First-principles data

r²SCAN predicts that Ca on Al's site in InAlP2 [P-4m2] has a Bader charge of the Ca atom in charge state -1 of 1.43 e.